First-principles data

PBE predicts that NbV2Si6 (C222) (under an applied pressure of 2 GPa) has a density of states within about 0.2 eV of the Fermi level of 0.479 states/eV per atom.
r2SCAN+D3(BJ) gives Nb2TiRe (P2/m) a density of states within about 0.2 eV of the Fermi level of 0.970 states/eV per atom.
LAK predicts that ZrMoC2 (R-3m) (-3.6% strain applied along the [0001] axis) has a density of states within about 0.2 eV of the Fermi level of 0.325 states/eV per atom and a mean Fermi velocity of 5.114 10⁵ m/s.
PBEsol predicts that B2 ScAl (Pm-3m) has a density of states within about 0.2 eV of the Fermi level of 0.408 states/eV per atom, a mean Fermi velocity of 4.488 10⁵ m/s, a shear modulus (Hill average) of 44.18 GPa, a Young's modulus (Hill average) of 112.4 GPa, an elastic constant C11 of 98.40 GPa and an elastic constant C12 of 74.21 GPa.
PBEsol predicts that WPdSi (I4mm) has a density of states within about 0.2 eV of the Fermi level of 0.922 states/eV per atom and a mean Fermi velocity of 3.206 10⁵ m/s.
LDA predicts that MoRu2Ir2Al4 (P3m1) has a density of states within about 0.2 eV of the Fermi level of 0.764 states/eV per atom.
LDA predicts that Fe3Ni3Si2 (Pmmm) (+1% biaxial strain in the (100) plane) has a density of states within about 0.2 eV of the Fermi level of 0.730 states/eV per atom, a spin polarisation near the Fermi level of -55.50 % and a largest spin moment on one atom of 2.086 μB.
PBEsol predicts that MgW (Cmmm) ((010) in-plane biaxial strain of -1%) has a density of states within about 0.2 eV of the Fermi level of 0.534 states/eV per atom, an energy relative to the unstrained cell of 2.911 meV/atom and a mean in-plane stress, positive in tension of -2.742 GPa.